{"formula": "proustite (Ag3AsS3)", "xc": "r2SCAN meta-GGA", "remark": "has imaginary modes", "largest imaginary phonon frequency [cm⁻¹]": -18, "max. phonon frequency [cm⁻¹]": 363}
{"formula": "CaBiCr2O8", "sg": "F222", "xc": "r2SCAN+U", "remark": "has imaginary modes", "largest imaginary phonon frequency [cm⁻¹]": -159}
{"formula": "Sr3Fe2ZrO9", "sg": "P-3m1", "xc": "r2SCAN+U", "remark": "has imaginary modes", "largest imaginary phonon frequency [cm⁻¹]": -86}
{"formula": "YRh5", "sg": "P6/mmm", "xc": "r2SCAN meta-GGA", "remark": "has imaginary modes", "largest imaginary phonon frequency [cm⁻¹]": -71, "max. phonon frequency [cm⁻¹]": 297}
{"formula": "YInV2O8", "sg": "I-4m2", "xc": "r2SCAN meta-GGA", "remark": "has imaginary modes", "largest imaginary phonon frequency [cm⁻¹]": -40, "max. phonon frequency [cm⁻¹]": 969, "frequency of the highest longitudinal optical (LO) mode at the Γ point [cm⁻¹]": 967}
{"formula": "Y4CrOS6", "sg": "Pmn21", "xc": "r2SCAN meta-GGA", "remark": "has imaginary modes", "largest imaginary phonon frequency [cm⁻¹]": -79, "max. phonon frequency [cm⁻¹]": 464, "frequency of the highest longitudinal optical (LO) mode at the Γ point [cm⁻¹]": 462}
{"formula": "Bi12RuO20", "sg": "I23", "xc": "r2SCAN meta-GGA", "remark": "has imaginary modes", "largest imaginary phonon frequency [cm⁻¹]": -40, "max. phonon frequency [cm⁻¹]": 651}
{"formula": "CaZnF5", "sg": "C2/c", "xc": "r2SCAN meta-GGA", "remark": "has imaginary modes", "largest imaginary phonon frequency [cm⁻¹]": -38}
{"formula": "In2Se3", "sg": "P-3m1", "xc": "r2SCAN+rVV10", "remark": "has imaginary modes", "largest imaginary phonon frequency [cm⁻¹]": -75}
{"formula": "Sr2CaMoO6", "sg": "Fm-3m", "xc": "r2SCAN meta-GGA", "remark": "has imaginary modes", "largest imaginary phonon frequency [cm⁻¹]": -184, "max. phonon frequency [cm⁻¹]": 858}
{"formula": "Mg2CrSbO6", "sg": "P21/m", "xc": "r2SCAN+U", "remark": "has imaginary modes", "largest imaginary phonon frequency [cm⁻¹]": -105, "max. phonon frequency [cm⁻¹]": 784, "frequency of the highest longitudinal optical (LO) mode at the Γ point [cm⁻¹]": 782}
{"formula": "Na2Al2O(BO3)2", "sg": "P-31c", "xc": "r2SCAN meta-GGA", "remark": "has imaginary modes", "largest imaginary phonon frequency [cm⁻¹]": -71, "max. phonon frequency [cm⁻¹]": 1413, "frequency of the highest longitudinal optical (LO) mode at the Γ point [cm⁻¹]": 1413}